DFT results

compound  method  remark  segregation energy from the same defect in bulk NiSi (negative if bound) [eV]
diffusion of the pair of substitutional Mn and a vacancy on Ni sites along the (110) twin boundary in MnP-type NiSi  r2SCAN  not checked against measurements  -0.67